DFT results

With r²SCAN, we obtain for amorphous Ge31Te56Se13 (remark: a learned potential made the glass) a low-frequency dielectric constant of 25.4.
Calculations on amorphous 72Al2O3-28Y2O3 (mol%) with r²SCAN (remark: a learned potential made the glass) yield a low-frequency dielectric constant of 10.8.
With r²SCAN, we obtain for amorphous 59.2SrO-26.8Ta2O5-9.2Y2O3-4.9Al2O3 (mol%) (remark: a learned potential made the glass) a low-frequency dielectric constant of 13.8.
With r²SCAN, we obtain for amorphous 53Al2O3-47B2O3 (mol%) (remark: a learned potential made the glass) a low-frequency dielectric constant of 6.08.
With r²SCAN, we obtain for amorphous 91SiO2-9SrO (mol%) (remark: a learned potential made the glass) a low-frequency dielectric constant of 4.64.
With r²SCAN, we obtain for amorphous 62.6HfO2-25.7SiO2-11.7Al2O3 (mol%) (remark: a learned potential made the glass) a low-frequency dielectric constant of 13.5.
Calculations on amorphous Al62Zr24Mg14 oxide with r²SCAN (remark: a learned potential made the glass) yield a low-frequency dielectric constant of 11.1.
With r²SCAN, we obtain for amorphous B70P30 oxide (remark: a learned potential made the glass) a low-frequency dielectric constant of 4.14.
Calculations on amorphous 19.8Ta2O5-37.1WO3-22.8BaO-20.4TiO2 (mol%) with r²SCAN (remark: a learned potential made the glass) yield a low-frequency dielectric constant of 14.3.
With r²SCAN, we obtain for amorphous 44.3Al2O3-47.3ZrO2-8.4La2O3 (mol%) (remark: a learned potential made the glass) a low-frequency dielectric constant of 15.4.
With r²SCAN, we obtain for amorphous 53HfO2-40SiO2-7ZrO2 (mol%) (remark: a learned potential made the glass) a low-frequency dielectric constant of 12.6.
With r²SCAN, we obtain for amorphous Zr0.56Al0.44O0.817N0.642 (remark: a learned potential made the glass) a low-frequency dielectric constant of 23.1.
Calculations on amorphous 89ZrO2-4.7Ta2O5-6.3SiO2 (mol%) with r²SCAN (remark: a learned potential made the glass) yield a low-frequency dielectric constant of 22.2.
Calculations on amorphous 74.2HfO2-25.8La2O3 (mol%) with r²SCAN (remark: a learned potential made the glass) yield a low-frequency dielectric constant of 21.7.
Calculations on amorphous Ge34As21Se45 with r²SCAN (remark: a learned potential made the glass) yield a low-frequency dielectric constant of 13.1.
With r²SCAN, we obtain for amorphous Hf72Mg13Si9Al6 oxide (remark: a learned potential made the glass) a low-frequency dielectric constant of 15.4.
With r²SCAN, we obtain for amorphous Si58Al32P10 oxide (remark: a learned potential made the glass) a low-frequency dielectric constant of 4.76.
Calculations on amorphous La0.88Si0.12O1.096N0.309 with r²SCAN (remark: a learned potential made the glass) yield a low-frequency dielectric constant of 26.6.
With r²SCAN, we obtain for amorphous 41.6Nb2O5-35.4Al2O3-23TiO2 (mol%) (remark: a learned potential made the glass) a low-frequency dielectric constant of 17.4.
Calculations on amorphous Hf68Al18Zr14 oxynitride with 18% N with r²SCAN (remark: a learned potential made the glass) yield a low-frequency dielectric constant of 20.0.
With r²SCAN, we obtain for amorphous Si23As10Se67 (remark: a learned potential made the glass) a low-frequency dielectric constant of 6.60.
With r²SCAN, we obtain for amorphous Si0.36Al0.35Hf0.29O1.327N0.332 (remark: a learned potential made the glass) a low-frequency dielectric constant of 10.3.
Calculations on amorphous Hf91La9 oxynitride with 48% N with r²SCAN (remark: a learned potential made the glass) yield a low-frequency dielectric constant of 26.9.
Calculations on amorphous Ge29As5Te66 with r²SCAN (remark: a learned potential made the glass) yield a low-frequency dielectric constant of 28.2.
With r²SCAN, we obtain for amorphous Si31Te37Se32 (remark: a learned potential made the glass) a low-frequency dielectric constant of 7.74.
With r²SCAN, we obtain for amorphous As22Ga13Ag9Se56 (remark: a learned potential made the glass) a low-frequency dielectric constant of 12.4.
With r²SCAN, we obtain for amorphous Al0.82Zr0.18O1.237N0.236 (remark: a learned potential made the glass) a low-frequency dielectric constant of 12.1.
With r²SCAN, we obtain for amorphous 74.4SiO2-11.1La2O3-14.4ZrO2 (mol%) (remark: a learned potential made the glass) a low-frequency dielectric constant of 9.54.
With r²SCAN, we obtain for amorphous Sc50Ta50 oxide (remark: a learned potential made the glass) a low-frequency dielectric constant of 20.2.
With r²SCAN, we obtain for amorphous 50.4Al2O3-49.6WO3 (mol%) (remark: a learned potential made the glass) a low-frequency dielectric constant of 8.39.
With r²SCAN, we obtain for amorphous 59HfO2-13.9Ta2O5-20.5MgO-6.6Al2O3 (mol%) (remark: a learned potential made the glass) a low-frequency dielectric constant of 16.8.
With r²SCAN, we obtain for amorphous 77Ta2O5-12La2O3-11Al2O3 (mol%) (remark: a learned potential made the glass) a low-frequency dielectric constant of 17.3.